Calculated properties

| Crystal | Symmetry | Case | Theory | Remark | Result |
|---|---|---|---|---|---|
| cubic Ru | Fm-3m | sulfur on a ruthenium site at a coherent twin boundary (CTB) on (111) | PBEsol on r2SCAN geometries | not checked against measurements; the reference site may not be converged; a lower structure may be missing | E_seg at the site nearest the fault plane, negative for binding 0.187 eV; minimum segregation energy among sites near the fault, negative if attractive -0.073 eV |
| MnCl2(10-14) surface | - | reaction Mn* + 2 Cl* + H2O(g) → Mn vacancy + MnCl(OH)(g) + HCl(g) at a top Mn atom (originally bonded to 5 Cl), lateral cell area of 1.58 nm² | ωB97M-V//r2SCAN+rVV10 | r2SCAN+rVV10 missed its lab check on which materials etch | overall reaction energy per atom removed 3.99 eV |
| hydroxylated rutile SnO2(110), with 4.7 terminal OH and 4.7 bridging OH per nm² | - | ordered monolayer of the aminosilane C22H49NSi (O-H* + R-SiMe2(NMe2) → O-SiMe2R* + HNMe2, R = octadecyl), 3.11 molecules/nm², 2 per cell | optB88-vdW on rev-vdW-DF2 geometries | this kind of calculation missed its lab check; sensitive to the slab's thickness; such changes were mostly too negative | Φ_coated − Φ_uncoated (step in E_vac at zero band bending) -0.46 eV |
| amorphous In-Ga-Zn-O (In:Ga:Zn = 2:1:3) | - | O atom (of a hydroxyl; neighbours In at 2.15 Å (which has 6 O), In at 2.17 Å (5 O), In at 2.40 Å (6 O); H at 0.994 Å; 0.99 Å from the defect) at interstitial H (charge +1; as a hydroxyl; nearest metals In at 2.6 Å, Ga at 2.6 Å, In at 2.7 Å, In at 3.1 Å and In at 3.2 Å), broadened by 1 eV, energy scale aligned to the experimental peak of ZnO | LAK with a full core hole on r2SCAN geometries | not checked against measurements; a learned potential made the glass; includes a lasting rearrangement of the glass | X-ray absorption cross-section σ at O K-edge peak 1 of 3 0.71 Mb; O K-edge XAS peak cross-section (peak 2 of 3) 0.84 Mb; oxygen K-edge X-ray absorption cross section at peak 3 of 3 1.23 Mb |
| cubic BN | F-43m | C-vacancy pair (C_N–v_B), charge -1, spin 1/2, about Cs symmetry, nucleus: B with 4 N at 1.52 to 1.59 Å, 1.52 Å from the atom with the most spin, mean of 2 alike, the lower in isotropic coupling's size of 2 such | PBEsol on HSE06 geometries | - | isotropic ¹¹B hyperfine coupling constant -7.44 MHz; axial part b of the boron-11 hyperfine tensor (where A∥ = a + 2b) 2.18 MHz; boron-11 quadrupole coupling constant (QCC) -0.56 MHz; atomic spin population (Voronoi partitioning) 0.004 electrons |
| splitting of the Si–N linkage of Si(NHSiH3)(NH2)2-NHSiH3 (a molecular model of silicon nitride) by a pair of HF molecules in aqueous media | - | associative mechanism, 3 additional explicit waters, preformed etchant complex at 1 mol/L | ωB97M-V/SMD//B3LYP-D4 | this method missed its lab check | ΔG(INT3, adduct) vs. separated reactants at 25 °C -97.4 kJ/mol; ΔG(TS4) vs. separated reactants (H transfer, 25 °C) -57.8 kJ/mol; G_rel of the 4th intermediate (adduct, 25 °C, separated reactants as reference) -57.9 kJ/mol; free energy of the fifth transition state (hydrogen transfer) with respect to the isolated reactants at 25 °C -57.3 kJ/mol; ΔG for forming the fifth intermediate, an adduct, from the separate reactants at 25 °C -65.9 kJ/mol; Gibbs free energy of TS6 (Si-N bond cleavage) relative to the separated reactants at 25 °C -52.4 kJ/mol |
| reaction Pt(CH3)2(CO)2* → Pt(CH2)(CH3)(CO)2* + H* on Si-terminated PtSi(011) (axes b < a < c) precovered with 3.8 CH3 per nm² | - | simulation cell of 1.58 nm² in the surface plane | harmonic transition-state theory on rev-vdW-DF2 | this method missed its lab check on clean surfaces' barriers; may be too fast, as any rise to the separated fragments isn't counted | log10 k_fwd (s⁻¹) at 200 °C -0.1; log10 k_fwd (s⁻¹) at 300 °C 2.1; log10 k_fwd (s⁻¹) at 400 °C 3.7; log10 of the reactive uptake coefficient at 300 °C, excluding site blocking by the layer -5.6 |
| AlN(10-10), with one F on each top Al and one H on each top N | - | etch step *AlF + *N + HF(g) + H2O(g) → *AlF-F + *N-H + H2O(g), where F is shared with Al (HF splitting its H-F bond over AlF and N, with H2O as the proton's relay), 0.93 nm² cell | transition-state theory on r2SCAN+rVV10 | not checked against measurements; the products lie above the transition state | log10 of the rate constant in s⁻¹ for reaction from the adsorbed state at 25 °C -25.5; log10 of the rate constant in s⁻¹ for reaction from the adsorbed state at 250 °C -10.1; log10 of the rate constant in s⁻¹ for reaction from the adsorbed state at 600 °C -1.9 |
| surface reaction SiH3N(CH3)2(ad) → SiH2N(CH3)2(ad) + H(ad) on the Si termination of tetragonal MoSi2(112) in the presence of preadsorbed Si (16.9 atoms per nm²) | - | simulation cell of 1.24 nm² in the surface plane | RPBE//rev-vdW-DF2 | the layer has a lower arrangement that the search missed; the surface itself rearranges; the layer rearranges into a lower form than its reference; it binds differently on the clean surface | TS energy shift, covered minus clean surface, gas-referenced 0.68 eV |
| H2PO4⁻ attack on a Si(CH3)3-NHSiH3 cluster representing SiCN with Si–N bond rupture in aqueous medium | - | 3 extra explicit H2O, [etchant] = 1 M, direct route, no adduct | LC-ωPBE-D3(BJ)/SMD//B3LYP-D4 | this method missed its lab check; ωB97M-V's Si-N barriers are far below those from measured etch rates | Gibbs energy of activation at 25 °C taken as the largest increase from the reactants or any preceding minimum 83.5 kJ/mol; log10 of the reaction rate per bond in 1/s from the Eyring equation at 25 °C with 1 M etchant -1.8 |
| bare Mo(110) | - | band of the symmetric C-H stretch of CH3 bonded to Al (one mode per cell) at the reacting site after the step AlHMe2 → AlMe2* + H*, 1.1 nm² cell | rev-vdW-DF2 | such values missed their lab check in r2SCAN+rVV10; the product may have lower forms | band position (harmonic approximation) 2923 cm⁻¹ |
| hexagonal MoP | P-6m2 | freestanding 1.13-nm-thick (11-20)-oriented thin film, slab of 7 atomic layers, ordered F adlayer (5.6 atoms/nm²) on the top surface, 300 K, transport along [1-100] | PBEsol on rescaled r2SCAN geometries | not checked against measurements; functionals differ widely on its moments | ballistic conductance per unit width for a Fermi level shift of -0.2 eV 3.97 G₀/nm; ballistic conductance per unit width for a Fermi level shift of -0.1 eV 2.74 G₀/nm; ballistic conductance per unit width for a Fermi level shift of +0.1 eV 3.69 G₀/nm; ballistic conductance per unit width for a Fermi level shift of +0.2 eV 3.27 G₀/nm |
| germanium vacancy close to the interface between SiO2 and Si0.75Ge0.25(110) strained to the Si lattice constant | - | 2.8 Å into the Si0.75Ge0.25 from interface 1, at a site bonded to 4 Si, Fermi level at the VBM of Si0.75Ge0.25, against Ge | DFT-r2SCAN | one site in one model; the defect moves or rebonds away from this site; not checked against measurements | defect formation energy E_f for q = +2 4.45 eV |
| an N vacancy with added H near the interface of Al2O3 on Al0.25Ga0.75N(0001) | - | 1.5 Å into the Al0.25Ga0.75N from interface 1, the Ga face, (0001), of Al0.25Ga0.75N against Al2O3 | DFT-HSE06 | one site in one model; includes a wider rearrangement of the stack; its depth differs with its charge; not checked against measurements | dissociation energy for release of a free H atom, defect charge q = -1 in both initial and final states 2.15 eV; dissociation energy for release of a free H atom, defect charge q = -2 in both initial and final states 2.79 eV |
| α-Al2O3 | R-3c | Ca at the Al position, charge 0, spin 1/2, about C1 symmetry, nucleus: Al with 6 O at 1.84 to 2.00 Å, 1.87 Å from the atom with the most spin | DD-PBE0 on HSE06 geometries | the sign means little, as η is near 1 | ²⁷Al CQ -2.29 MHz |
| the gas-phase protolysis MoO2Br2 + CH3CH2OH → MoO2(CH3CH2O)Br + HBr | - | - | CCSD(T)//ωB97X-D3(BJ) | the same calculation in ωB97M-V missed its lab check on activation energies; its basis overbinds saddles with such heavy atoms, so the barrier is probably too low | activation enthalpy ΔH‡ at 298 K for the singlet pathway from isolated reactants 24.5 kJ/mol |
| monoclinic ZrO2 | P2_1/c | Mg-Ti pair (Mg_Zr–Ti_Zr), charge -1, spin 1/2, about C1 symmetry, nucleus: Zr with 7 O at 2.06 to 2.26 Å, 2.26 Å from the atom with the most spin | r2SCAN on HSE06 geometries | this charge is never the stable one | quadrupole interaction constant eQV_zz/h for zirconium-91 -30.8 MHz; atomic spin population (Voronoi partitioning) -0.013 electrons |
| gas-phase silylation Ir(Me-amd)(CO)2 + Si2H6 → Ir(SiH3)(CO)2 + SiH3N(C(CH3)(NCH3))(CH3) | - | Me-amd: N,N'-dimethylacetamidinate | transition-state theory with Eckart tunneling on PW6B95-D3(BJ)//ωB97X-D3(BJ) | not checked against measurements | log10 rate constant (cm3 molecule-1 s-1, 100 °C, high-P limit) -21.0; log10 rate constant (cm3 molecule-1 s-1, 200 °C, high-P limit) -19.8; log10 rate constant (cm3 molecule-1 s-1, 300 °C, high-P limit) -19.0; log10 rate constant (cm3 molecule-1 s-1, 400 °C, high-P limit) -18.4 |
| boron at the coincidence-lattice interface of iridium (111) with the nitrogen-terminated (0001) face of WC-type TaN | - | solute coverage 1 atom per 1.02 nm², 16:13 coincidence cell, 13.9° rotation, TaN strained 2.7% and 2.7% | RPBE | the same calculation in r2SCAN missed its lab check; an idealized interface, with no sites tried inside the TaN; the fracture surfaces are metastable | Rice-Wang change in work of separation per solute atom, solute on the TaN fracture surface (negative if embrittling) -0.15 eV |
| Si2N2O (amorphous) | - | reaction Si-N + CH3OH → Si-OCH3 + H-N of one molecule with one Si-N bond, final state for a typical Si–N bond (1.69 Å), Si coordinated by 1 O and 3 N, leaving N coordinated by 3 Si, angles to the bond 90° and 156° | r2SCAN+rVV10 | a learned potential made the glass; other bonds change too; the attacked bond doesn't fully break | d(Si–N) between the attacked and leaving atoms 1.84 Å; distance between the attacked Si and the O of the molecule 1.86 Å; distance of the transferred hydrogen atom from the molecule's oxygen atom 3.31 Å; d(N_leaving–H_transferred) 1.02 Å |
| amorphous Al2O3 film with W(110) top and bottom electrodes and 6.2 × 10¹⁴ cm⁻² of extra oxygen | - | W on Al's site (2.4 Å into the amorphous Al2O3 from the electrode's outer plane; nearest its centre are W at 0.0 Å, O at 1.9 Å and O at 1.9 Å) in a stack | PBEsol on r2SCAN geometries | atoms' shifts narrowly missed their lab check; one small model of the interface; the stack has a lower, rebuilt form; includes a wider rearrangement of the stack | defect-induced Al 2p core-level binding energy shift (initial-state approximation, single atom at 3.4 Å from the defect centre, higher-valued of 2 groups there) -0.04 eV; defect-induced ΔEB(O 1s) (initial state, one atom 3.5 Å from the defect center, lower of 2 distinct values there) -0.32 eV; defect-induced O 1s core-level binding energy shift (initial-state approximation, single atom at 3.5 Å from the defect centre, higher-valued of 2 groups there) 0.65 eV; initial-state shift in the 2p binding energy of one aluminum atom caused by the defect centered 3.5 Å away -0.18 eV |
| the gas-phase oxidative addition RhCl3 + Si2H6 → Rh(SiH3)2Cl3 | - | - | PBE0-D3(BJ)//ωB97X-D3(BJ) | the same calculation in ωB97M-V missed its lab check on transition metals' reaction enthalpies; a ground state's spin is unsure; a species has a lower, rearranged form; an atom bridges the metal and another atom in the product; a species is a high-lying triplet, not what would really form | reaction enthalpy ΔHr (298 K) -120.6 kJ/mol |
| Co(CO)4* → Co(CO)3* + CO* on Cl-precovered (6.8 nm⁻²) Co/Si-terminated CoSi(100) | - | simulation cell of 1.17 nm² in the surface plane | rev-vdW-DF2 | this method missed its lab check on clean surfaces' barriers; the surface itself rearranges; the layer rearranges into a higher form than its reference, and a lower one may exist; the clean surface's value is doubtful | TS energy shift, covered minus clean surface, gas-referenced 0.97 eV |
| the aqueous oxidation of the Si-Si bond of SiF3-SiH2SiH3 (a cluster model of silicon) by HO2⁻ | - | 3 further explicit waters, etchant at 1 mol/L, multistep oxidation | B3LYP-D4/C-PCM | this method missed its lab check; another path, with a much lower barrier, may be taken instead | Gibbs free energy at 25 °C of the upper point relative to the lower point (points taken from the ωB97M-V barrier) 63.4 kJ/mol |
| amorphous In-Ga-Zn-O (In:Ga:Zn = 2:3:1) | - | O atom (bonded to 2 Ga and 1 Zn; 3.45 Å from the defect) at interstitial H (charge +1; as a hydroxyl; nearest metals Ga at 2.6 Å, In at 2.7 Å, In at 2.7 Å, Zn at 3.2 Å and Ga at 3.2 Å) | DFT-r2SCAN | not checked against measurements; a learned potential made the glass; includes a lasting rearrangement of the glass; without the cell's charged background, about 0.2 eV higher per unit of positive charge; with the core hole its sign may differ | initial-state O 1s core-level shift (CLS) from the mean O binding energy in the defect-free film 0.59 eV; O 1s BE shift (initial state only, same atom, defective minus pristine) 0.06 eV |
| bare (110) face of RuAl | - | C atom (bonded to O and 2 C) of intact adsorbed phenol, 1.00 nm⁻² coverage | r2SCAN on r2SCAN+rVV10 geometries | - | ground-state Bader charge of C 0.28 e; q_Bader(C) with the core hole (hole charge included) -0.72 e; Bader electron gain ΔN of the adsorbate in response to core ionization (overestimates the transferred charge) 0.82 |
| single S adatom on 1L-WSe2 | - | - | rev-vdW-DF2 | the same calculation in r2SCAN+rVV10 missed its lab check on barriers; the search for paths was incomplete; a saddle lies slightly off the traced path; assumes that the spin changes freely along the path | Ea for hopping along the fast-diffusion direction 1.153 eV |
| pristine bixbyite Y2O3(111) | - | etch step *YF + HF(g) → *YF-F + H (on 1 O) (HF splitting its H-F bond; once the site has reacted with 1 HF), periodic slab with a lateral area of 1.94 nm² | r2SCAN+rVV10 | charges from the smooth valence density | Bader charge summed over all atoms from the incoming gas in the adsorbed-product configuration -0.14 e |
| 4H-SiC(11-20), clean before adsorbing 29.8 H nm⁻² | - | lateral cell area of 1.07 nm² | RPBE//r2SCAN+rVV10 | a rebuilt layer, which a real surface needn't reach; r2SCAN+rVV10 missed its lab check on level shifts | change in vacuum level on surface modification, aligned to the potential in the slab interior -0.53 eV |
| cubic ZnS (F-43m) with Ga on 1.56% of the Zn sites (4.0×10²⁰ cm⁻³) | - | periodic array of neutral dopants, at the undoped r2SCAN lattice, no spin-orbit coupling | DFT-r2SCAN | not checked against measurements; one dopant per cell can't show mixed charge states | free-carrier-to-dopant ratio n_free/N_dop (carriers in host bands) 0.00 |
| Pca2₁ HfO2 with Sc on 3.12% and V on 3.12% of the cation sites | - | zero stress, single Hf30ScVO64 SQS, homogeneous polarization switching via the tetragonal phase | r2SCAN+rVV10 | - | cell volume per cation at the saddle point 33.20 Å3; calculated bandgap (at the transition state) 2.51 eV |
| Si | - | C-In pair (C_Si–In_Si), M_tot = 1 μ_B at q = 0, M_tot = 0 μ_B at q = -1 | HISS | such barriers missed their lab check, and real ones can be far lower | ΔEb for electron capture, q = 0 (classical, from potential energy curves along the configuration coordinate) 1.29 eV |